{"formula": "cluster of 2 Ti atoms on α-cristobalite SiO2(101) with 4.9 surface F per nm²", "xc": "r²SCAN+rVV10", "remark": "this method missed its lab check; reactions weren't searched for, so a lower one may exist", "energy of the configuration with broken surface bonds relative to the lowest-energy intact one [eV]": -1.40}